At the r²SCAN+D3(BJ) level, MgZn3Se4 [P-4m2] shows an electron effective mass m* of 0.15 m₀.

According to DFT-PBEsol, Sc2Ru2Al [Immm] (on the lattice of Sc2Co2Al) has an avg. NN distance rNN of 2.483 Å and a Ru-site bond length averaged over the 10 nearest neighbours of 2.635 Å.

According to LAK, AgCoMg₂ [P4/mmm] has an electronic density of states near the Fermi level (within about 0.2 eV) of 0.404 states/eV per atom and an avg. Fermi velocity vF of 5.063 10⁵ m/s.

At the r²SCAN-L level, GaCu₂Mn [P4/mmm] (remark: not the ground state; doubtful: it includes the strain energy of another functional's geometry) shows an E_f of -0.1 eV/atom.

At the PET-OMat-S+D3(BJ) (machine-learned potential) level, K₂RbCsCl₄ [P2/m] shows a polycrystalline shear modulus in the Voigt-Reuss-Hill approximation of 8.18 GPa, a VRH-averaged elastic modulus E of 21.08 GPa, a VRH Poisson's ratio of 0.289, a polycrystalline longitudinal sound velocity of 3.246 km s⁻¹, a vt (polycrystal) of 1.768 km s⁻¹ and a Debye characteristic temperature from elastic data of 179.9 K.

According to PET-OMat-S (machine-learned potential), ZnLa₂Ca [P4/mmm] ((100) biaxial strain, ε = +0.8%) has a strain energy per atom of 0.570 meV/atom and a mean in-plane normal stress in the tension-positive convention of 0.331 GPa.

At the BLYP level, Mg2PN3 [Cmc21] (-0.5% uniaxial strain along [001]) shows a strain energy per atom of 0.146 meV/atom and a σ (uniaxial, tension positive) of -0.722 GPa.

According to PBEsol+DMFT, ZrGa2-type Al₂Ti has a highest long-lived on-site d-electron moment in the paramagnetic (PM) phase of 0.106 μB, a largest equal-time local magnetic moment of any d shell of 1.651 μB and a quasiparticle mass renormalisation of 1.156.

At the hybrid DFT (HSE06) level, L12 CrCo3 [Pm-3m] (remark: doubtful: it includes the strain energy of another functional's geometry) shows an E_f of 0.2 eV/atom.

According to DFT (r2SCAN), In5GaN5As [P3m1] has an E_f of 0.0 eV/atom.

According to rVV10, Sn₂As₂STe₄ [P-3m1] has a bulk modulus B0 of 41 GPa.

According to hybrid DFT (HSE06), LiI [P6₃/mmc] has a calculated minimum direct band gap of 4.808 eV. In experiments on LiI (rock salt, Fm-3m), the band gap is 6.1 eV (mostly low-temperature values).